Calculated properties

- Ba2Au4Zn3Ga (P-4m2, no. 115), (001) biaxial strain, ε∥ = +4.5%, ε⊥ = 0: r2SCAN (remark: doubtful) strain energy Es 34.64 meV per atom
- HfSnS2Te2 (P-3m1), +2% biaxial strain in the (0001) plane: rev-vdW-DF2 (remark: doubtful) strain energy Es 6.814 meV per atom
- Zn2V3MnO8 (R-3m, no. 166), -1.5% isotropic strain within the (0001) plane: MACE-MPA-0 (machine-learned potential) strain energy Es 4.138 meV per atom, average of the two in-plane principal stresses (tension taken as positive) -3.968 GPa
- RuAg2O2F4 (C2/m, no. 12), (010) biaxial strain, ε∥ = -3%, ε⊥ = 0: PBEsol strain energy Es 3.330 meV per atom, average of the two in-plane principal stresses (tension taken as positive) -0.706 GPa